Formula  Space group  Case  Method  Component of the lattice thermal conductivity tensor along c at room temperature (DFT-HSE06, BTE) [W m⁻¹ K⁻¹]
BaZn₂Ga₂N₄  P4₂/m  temperature: 300  HSE06 hybrid DFT  9.98
ZnSnTeO₆  P4₂nm  temperature: 300  HSE06 hybrid DFT  14.54
Sr₂Al₂TiGeO₆(BO₃)₂  P-3  temperature: 300  HSE06 hybrid DFT  2.75
sulvanite Cu3VS4  P-43m  temperature: 300  HSE06 hybrid DFT  7.73